Calculations on Li2NbAsO6 in R3 with HSE06@PBE yield a calculated E$_g$ of 4.80 eV.
Calculations on orthorhombic NiPdGe$_2$ in #31 (+3% [010] uniaxial strain) with PBE yield a DOS near E$_F$ (about ±0.2 eV) of 0.290 states/eV per atom.
With PBE, we obtain for trigonal NbHf$_5$CN$_5$ in #156 (under 8 GPa pressure) a lattice constant a of 3.186 Å, a c lattice constant of 15.54 Å, a density of 12.97 g/cc, an average nearest-neighbor distance ⟨d$_{NN}$⟩ of 2.240 Å, a shortest bond length from Nb to its first coordination sphere of 2.235 Å and a distance from niobium to the furthest atom in its first coordination sphere of 2.238 Å.
Calculations on a two-dimensional crystal of WS$_2$ (+0.5% in-plane uniaxial strain perpendicular to the shortest lattice vector) with PBEsol yield a calculated minimum vertical band gap of 1.914 eV.
Calculations on CaSnHf2O6 in P4/mmm with PBEsol (remark: doubtful) yield an electron effective mass m* of 0.71 mₑ.
Calculations on hexagonal GaN in #187 with rev-vdW-DF2 yield a bulk modulus B of 88 GPa. In the lab, GaN (wurtzite, P63mc) shows a bulk modulus of 187 GPa (bulk material, high-pressure X-ray diffraction).
Calculations on rhombohedral ordered In$_{0.5}$Ga$_{0.5}$AlO$_3$ in #146 with PBEsol yield a ΔE$_f$ of -2.43 eV/atom.
With LDA, we obtain for rhombohedral Zr$_3$BaO$_6$ in #155 (under 5 GPa pressure) a V/N of 12.9 Å³/atom.
With SevenNet-0 (machine-learned potential), we obtain for hexagonal Ni$_3$Mn$_3$AsP$_2$ in #174 (-2.4% (0001) biaxial strain) a V/N of 11.6 Å³/atom.
With revPBE, we obtain for hexagonal Pb$_2$Ca in #194 a DOS near E$_F$ (about ±0.2 eV) of 0.419 states/eV per atom.
With PBEsol, we obtain for rhombohedral MgSrSe$_2$ in #166 (+0.75% (0001) biaxial strain) a V/N of 25.0 Å³/atom.
With PBEsol, we obtain for monoclinic ordered ZrNbSi$_{1.5}$Ge$_{0.5}$ in #6 (constrained to the Ti$_2$Nb$_2$Si$_3$Ge lattice) (remark: doubtful: the average over energy may be far from the value at the Fermi level itself, and can even change the other way) a DOS near E$_F$ (about ±0.2 eV) of 0.437 states/eV per atom.
Calculations on C15 Ir$_2$Y in #227 (-1% (001) biaxial strain) with LDA (VWN) yield a DOS near E$_F$ (about ±0.2 eV) of 0.594 states/eV per atom.
Calculations on ScMn6Sn6 in P6/mmm (no spin) with r2SCAN (remark: doubtful: it includes the strain energy of another functional's geometry) yield an energy referenced to the solution from a ferromagnetic initial guess of 979.1 meV per Mn atom.
With PBEsol, we obtain for SiGe in Cm a V/N of 21.5 Å³/atom.
With PBEsol, we obtain for trigonal ordered Cd$_{0.5}$Mg$_{0.5}$S$_{0.5}$Se$_{0.5}$ in #156 a harmonic mean of the directional hole effective masses of 0.402 mₑ.